silicon (100) surface, 2×1 dimer reconstruction, with one chlorine atom on each dimer atom, reaction PH2(tBu) → PH(tBu)* + H* (opening one of the surface's Si-Si bonds; PH2(tBu) = (tert-butyl)phosphine), 1.18 nm² supercell by r2SCAN+rVV10 (remark: this method missed its lab check on barriers) -> activation barrier from the adsorbed state 1.40 eV, apparent activation energy relative to the separated reactants 1.11 eV
α-cristobalite SiO2(101) with 4.9 single silanols per nm², etch step (*O)3Si(SH) + HF(g) + H2O(g) → (*O)2SiF(SH) + *OH + H2O(g) (HF breaking the Si-O back bond, with H2O as the proton's relay), 1.63 nm² cell by HSE06-D3(BJ)//r2SCAN+rVV10 with a ωB97M-V cluster correction (remark: r2SCAN+rVV10 missed its lab check on barriers) -> activation energy from the adsorbed state 1.41 eV, ETS (relative to separated reactants) 0.16 eV, reverse activation energy relative to the adsorbed products 0.18 eV